First-principles data

We ran r2SCAN on r2SCAN+rVV10 geometries on a Hf atom (in C12H30HfN3; bonded to 3 N and C, and to 2 O of the surface) of the adsorbed product of the step O-H* + Hf(NEt2)4 → O-Hf(NEt2)3* + HNEt2 on hydroxyl-covered monoclinic HfO2(-111) with OH densities of 2.3 nm⁻² (terminal) and 2.3 nm⁻² (bridging) (surface concentration Γ = 0.76 nm⁻²) (remark: the product may have lower forms) and found that its net Bader charge of the hafnium atom in the ground state is 2.42 e, its Bader charge of Hf with the core hole (hole charge included) is 2.45 e and its adsorbate Bader electron gain in the core-hole state (overstates charge transfer) is 0.34.